We ran OFR2 on AuCd2In2Rh [P4/mmm] (remark: doubtful: it includes the strain energy of another functional's geometry) and found that its formation enthalpy is -0.20 eV atom⁻¹.

When AlCuPd2 [P4/mmm] is calculated with PET-MAD-S 1.6 (machine-learned potential), the elastic modulus C44 is 88.26 GPa, the ν (Hill average) is 0.316, the polycrystalline longitudinal elastic wave velocity v_l is 4.960 km/s, the polycrystalline transverse sound velocity is 2.574 km/s and the elastic-constant Debye temperature T_D is 358.7 K.